r2SCAN+rVV10 predicts that RbHoS2 (0001) [R-3m] with a BaZnO2 (10-10) [P3121] overlayer has a work of separation of 0.74 J m-2, a shortest distance across the interface of 2.43 angstrom and an interface dipole potential step ΔV of 3.15 eV.
r2SCAN+rVV10 with HSE06 band edges gives I4/mmm Y2BiO2(001) on Pnnm RuP2(101) (remark: this method failed a lab check: a barrier's change between two metals on one substrate) a Schottky barrier to the conduction band of 0.45 eV and a Schottky barrier to the valence band of 0.60 eV.